PBEsol on r²SCAN geometries gives vacancy-mediated migration of Mn in orthorhombic RhSi (space group Pnma, orthorhombic) (replacing rhodium, paired with a rhodium vacancy, b the shortest and c the longest axis) (remark: not checked against measurements) an Eb(solute–vacancy), with Eb > 0 for attraction of 0.14 eV.
PBEsol on r²SCAN geometries gives vacancy-mediated migration of Ti in cubic HfC (space group Fm-3m, cubic) (substitutional on the Hf site, paired with V_Hf) (remark: not checked against measurements) an Eb(solute–vacancy), with Eb > 0 for attraction of 0.60 eV.
r²SCAN predicts that Cr migration by the vacancy mechanism in W2C (space group P-31m) (on W's site, paired with a vacancy of W) (remark: not checked against measurements) has an Eb(solute–vacancy), with Eb > 0 for attraction of 0.08 eV.
PBEsol on r²SCAN geometries predicts that Ga migration by the vacancy mechanism in RuSi (space group Pm-3m) (on Ru's site, paired with a vacancy of Ru) (remark: not checked against measurements; may not be converged with the cell's size) has an Eb(solute–vacancy), with Eb > 0 for attraction of 0.25 eV.
RPBE on r²SCAN geometries predicts that vacancy-mediated migration of Bi in orthorhombic Ni2Si (space group Pnma, orthorhombic) (initial Bi substitution on the Ni sublattice with an Ni vacancy, most stable pair places Bi on a Si site, setting b < a < c) (remark: not checked against measurements; the host rearranges differently round the pair and the lone vacancy) has an Eb(solute–vacancy), with Eb > 0 for attraction of 1.12 eV.
PBEsol on r²SCAN geometries predicts that vacancy-mediated migration of Zn in orthorhombic TiSi (space group Pnma, orthorhombic) (on the Si site, paired with a V_Si, axes b < c < a) (remark: not checked against measurements) has an Eb(solute–vacancy), with Eb > 0 for attraction of -0.04 eV.
RPBE on r²SCAN geometries predicts that vacancy-mediated migration of Na in tetragonal Ru2Al3 (space group I4/mmm, tetragonal) (substitutional on the Ru site, paired with V_Ru) (remark: not checked against measurements) has an Eb(solute–vacancy), with Eb > 0 for attraction of 0.75 eV.
RPBE on r²SCAN geometries predicts that vacancy-mediated migration of Hf in cubic ZrC (space group Fm-3m, cubic) (substitutional on the Zr site, paired with V_Zr) (remark: not checked against measurements; a lower resting form isn't counted) has an Eb(solute–vacancy), with Eb > 0 for attraction of 0.01 eV.
RPBE on r²SCAN geometries gives vacancy-mediated migration of Ag in cubic Mo3Si (space group Pm-3n, cubic) (substitutional on the Mo site, paired with V_Mo) (remark: not checked against measurements) an Eb(solute–vacancy), with Eb > 0 for attraction of 1.46 eV.
PBEsol on r²SCAN geometries predicts that vacancy-mediated migration of Ag in orthorhombic TiSi2 (space group Cmcm, orthorhombic) (on the Ti site, paired with a V_Ti, axes a < c < b) (remark: not checked against measurements) has an Eb(solute–vacancy), with Eb > 0 for attraction of 0.36 eV.
optB86b-vdW on r²SCAN geometries predicts that vacancy-mediated migration of Ni in cubic ScAl (space group Pm-3m, cubic) (substitutional on the Sc site, paired with V_Sc) (remark: not checked against measurements; the whole cell distorts, so it may depend on the cell's size; may not be converged with the cell's size) has an Eb(solute–vacancy), with Eb > 0 for attraction of 0.09 eV.
optB86b-vdW on r²SCAN geometries gives vacancy-mediated migration of K in tetragonal MoSi2 (space group I4/mmm, tetragonal) (substitutional on the Si site, paired with V_Si) (remark: not checked against measurements; may not be converged with the cell's size) an Eb(solute–vacancy), with Eb > 0 for attraction of 1.09 eV.